First-principles data

| crystal | space group | case | functional | remark | result |
|---|---|---|---|---|---|
| Ca2PtPd3Ga4 | C222 | Cd substituting for Ga (site 2 of 3), 1 in 12 | r²SCAN | doubtful: it includes the strain energy of another functional's geometry | substitution energy 0.56 eV |
| rhombohedral AgSn2Sb | R-3m | (11-20) slab, 4.2 Å film | r²SCAN | - | work function 4.51 eV |
| hexagonal LuFe4B | P6/mmm | neutral vacant lutetium site (20-fold site), 36-atom cell | r²SCAN | - | density of states within about 0.4 eV of the Fermi level 0.576 states/eV per atom; spin polarisation near the Fermi level -42.95 %; net spin moment of the cell 50.94 μB; largest spin moment on one atom 2.847 μB |
| triclinic Ga2Al2N3As | P1 | neutral vacant aluminum site (site 2 of 4), 32-atom cell, from the pure elements | HSE | doubtful: it includes the strain energy of another functional's geometry | formation energy 5.14 eV |
| hexagonal TiPdGe | P-62m | - | optB88-vdW | - | density of states within about 0.4 eV of the Fermi level 0.662 states/eV per atom |
| tetragonal V8Rh | I4/mmm | substitutional titanium on the vanadium site (next to 8 V), 1 in 24 | r²SCAN | - | lattice constant a 8.949 Å; lattice constant c 2.995 Å; mean distance from the doped site to its 8 nearest neighbours 2.640 Å; change in volume per atom 0.924 % |
| tetragonal MoRu2Al | P4/mmm | (110) slab, 4.2 Å film | r2SCAN+SOC | doubtful: it includes the strain energy of another functional's geometry | surface energy 2.53 J/m² |
| tetragonal HfCoIn5 | P4/mmm | neutral vacant cobalt site, 28-atom cell, from the pure elements | GGA-PBEsol | - | formation energy 0.31 eV |
| cubic RuRhAl2 | Fm-3m | (110) slab, 4.2 Å film | HSEsol | - | work function 4.78 eV |
| Si3Ge2Sn | Pmm2 | Bi substituting for Sn (site 1 of 2), 1 in 4 | HSE | - | computed widest gap near the Fermi level 0.295 eV; computed gap between filled and empty levels 0.000 eV |
| monoclinic LiCdInSe3 | Cm | (010) slab, 10.5 Å film | HSE | - | electron affinity 3.89 eV |
| hexagonal NbGe2 | P6422 | neutral germanium-on-niobium antisite defect, 27-atom cell, Ge-rich | r²SCAN | - | formation energy 3.12 eV |
| orthorhombic MgZn2Se2Te | Cmc21 | - | HSE06@PBE | - | computed band gap 1.94 eV |
| trigonal BaZrPd2Sb2 | P-3m1 | (11-20) slab, 9.1 Å film | DFT-LDA | doubtful: it includes the strain energy of another functional's geometry | surface energy 1.04 J/m² |
| orthorhombic TaNb2 | Cmmm | (010) slab, 20.8 Å film | DFT-LDA | - | density of states within about 0.2 eV of the Fermi level 1.464 states/eV per atom |
| monoclinic Ag2Al | C2/c | - | PET-OMAD-S (machine-learned potential) | - | volume 16.0 Å³ per atom |
| delta′-NbN | P63/mmc | - | HISS | - | density of states within about 0.4 eV of the Fermi level 0.117 states/eV per atom |
| rhombohedral Sc4Pd2AuGa | R-3m | (10-10) slab, 4.0 Å film | GGA-PBEsol | - | surface energy 1.49 J/m² |
| tetragonal YTiGe | I4/mmm | - | r²SCAN | - | formation energy -0.83 eV per atom |
| cubic LuAlH6 | Fm-3m | - | r²SCAN | - | electron effective mass 0.69 electron masses |
| TaW4MoN6 | P-6m2 | neutral C interstitial, 48-atom cell | GGA-PBEsol | - | density of states within about 0.4 eV of the Fermi level 0.407 states/eV per atom |
| triclinic ordered ReS0.5Te1.5 | P-1 | substitutional chlorine on the sulfur site, 1 in 6 | r2SCAN+D3(BJ) | - | lattice constant a 6.900 Å; lattice constant b 6.930 Å; lattice constant c 7.074 Å; mean distance from the doped site to its 3 nearest neighbours 2.430 Å; change in volume per atom -0.519 % |
| tetragonal TiFe3Al2 | P4/mmm | - | EAM (force field) | - | bulk modulus 87 GPa |
| La3RuIn | P63/mmc | (10-10) surface, 19.5 Å film | HSEsol | doubtful: it includes the strain energy of another functional's geometry | surface energy 0.67 J/m² |